Au3InBi2 (Cmcm), (010) surface
functional: r²SCAN
vacuum work function: 4.14 eV